Formula & System & Theory & Remark & Solution energy (taking up rock-salt BaO and giving off monoclinic ZrO2) [eV per Ba] \\
\hline
free-standing (001) slab of polar orthorhombic (Pca21) ZrO$_2$ with 6 cation layers & P along [001], 1×2 supercell, 2 each of OH⁻ on the (+) polar surface and H⁺ on the (−) polar surface, Zr-site doping with 1 Ba plus 1 O vacancy per 53 Å² supercell, Ba in cation layer 1 counted from the (+) surface & one-shot HSE06 on r2SCAN+rVV10 orbitals and geometries & not checked against measurements; includes a lasting rearrangement of the host & -1.832 \\